Computed values

With SOGGA, we obtain for CsMnBr3 (cesium manganese bromide) in P6_3/mmc, hexagonal (remark: not the ground state) a formation energy of -1.31 eV/atom. With r2SCAN+SOC, we obtain for CsNa2F3 in Immm a formation energy of -2.89 eV/atom.